Within HSE06, CaBi2O4 (C2/m) is found to have a calculated least direct gap of 3.18 eV and a calculated band gap with spin-orbit coupling of 2.81 eV.
ordered MgSe0.2S0.8 (I4/mmm) was studied in G0W0@r2SCAN, with spin-orbit coupling where it matters, averaged at 300 K, over all directions, where its mean electron mass by G0W0 equals 0.348 mₑ.